Calculated properties

Task: estimate the r2SCAN+rVV10 result for C$_2$H$_4$/O-terminated TiN(111), the O filling every site of the would-be next N layer (undissociated, 1.08 molecules/nm²) (remark: an idealized termination).
Answer: shortest nonbonded distance from adsorbate C to surface Ti 3.82 Å, largest change in C-C bond length on adsorption 0.001 Å and largest change in C-H bond length on adsorption 0.001 Å